[DFT (r2SCAN)] Mg3HfO5 (P63/mmc): density = 4.53 g cm⁻³, energy relative to competing phases = 298 meV/atom, atomization energy per atom = 5.81 eV atom⁻¹
[DFT (r2SCAN)] Mo4CH2 (Pbam): density = 9.17 g cm⁻³, energy relative to competing phases = 43 meV/atom, atomization energy per atom = 5.05 eV atom⁻¹, total density of states (TDOS) at EF = 0.37 per eV per atom
[DFT (r2SCAN)] Ba2GaO3 (P-31m, No. 162): computed lowest direct bandgap = 2.07 eV
[DFT (r2SCAN)] CuSc2TaN4 (P63/mmc, No. 194): density = 6.04 g cm⁻³, energy relative to competing phases = 297 meV/atom, atomization energy per atom = 6.10 eV atom⁻¹
[r2SCAN+U+rVV10] LiCr5Si8O24 (P-1): G = 31 GPa, Young modulus = 79 GPa
[HSE06+D3] ScHf(CN2)2N (C2, No. 5): computed lowest direct bandgap = 4.29 eV, density = 4.89 g cm⁻³
[r2SCAN+rVV10] CuVO2 (R-3m, No. 166) (remark: the magnetic order is undecided): net spin moment = 0.00 μ_B/atom
[r2SCAN+rVV10] SrGa2BiAs (C2/m, No. 12) (remark: with spin-orbit coupling): energy relative to competing phases = 77 meV/atom
[DFT (r2SCAN)] YTa3N6 (P212121, No. 19): computed band gap = 1.36 eV
[r2SCAN+rVV10] Ni2O(SO4)2·9H2O (P1, No. 1) (remark: the magnetic order is undecided): maximum local moment m_max = 1.93 μ_B, magnetization = 0.21 T, energy of the lowest non-ferromagnetic order relative to the ferromagnetic state = -1 meV per magnetic atom
[DFT (r2SCAN)] LaSc3Si3 (P-1, No. 2): volume = 21.2 Å³/atom
[DFT (r2SCAN)] TiW3 (Immm, No. 71): net spin moment = 0.00 μ_B/atom
[hybrid DFT (HSE06)] CuGaCl4 (I-4, No. 82): computed lowest direct bandgap = 3.89 eV
[DFT-PBEsol] ThCr2Si2-type BaFe2As2, (105) surface plane: surface formation energy = 0.95 J m-2
[r2SCAN+rVV10] Y2Pt2Te5 (P42/m, No. 84): net spin moment = 0.00 μ_B/atom
[r2SCAN+U] Gd2V2O7 (P-1, No. 2) (remark: not an altermagnet): spin polarisation of the current along its most favourable direction = 0.00 %, max. AM spin splitting = 0.00 eV, average altermagnetic spin splitting = 0.000 eV
[DFT (r2SCAN)] SiB3N4 (R-3m, No. 166): computed lowest direct bandgap = 4.13 eV
[DFT (r2SCAN)] Mn3RuSi (R3m, No. 160): bulk modulus B = 134 GPa
[DFT (r2SCAN)] Zr3Mn3GaSn4 (P63/mmc): density = 7.62 g cm⁻³, energy relative to competing phases = -34 meV/atom, atomization energy per atom = 4.31 eV atom⁻¹, total density of states (TDOS) at EF = 0.42 per eV per atom
[DFT (r2SCAN)] Ta3CoB4 (Pmmm, No. 47): volume = 10.4 Å³/atom
[r2SCAN+U] NiInGaO4 (P4122, No. 91): net spin moment = 0.00 μ_B/atom
[DFT (r2SCAN)] BaYGe2 (Cmcm, No. 63): volume = 28.2 Å³/atom
[DFT (r2SCAN)] Nb2V4InSn (P4/mmm, No. 123): G = 64 GPa, Young modulus = 167 GPa
[DFT (r2SCAN)] AlCrO2 (R-3m, No. 166): bulk modulus B = 178 GPa